PBEsol ΔSCF on r2SCAN+rVV10 geometries gives a Hf atom (in C12H33HfN4; bonded to 4 N, and to 2 O of the surface) of reacted Hf(NEtMe)4 (turned into C12H33HfN4 (with H from the slab, on O)) on a-HfO2 functionalized with OH at 6.7 groups/nm² (surface coverage 0.42 nm⁻²) (remark: its lab check passed, but had no case like this; one small patch, and a learned potential made the glass; other products may be lower; less sure for a transition metal in a compound) a core-level Hf 4f7/2 binding-energy shift (relative to the substrate's own line) of -0.82 eV.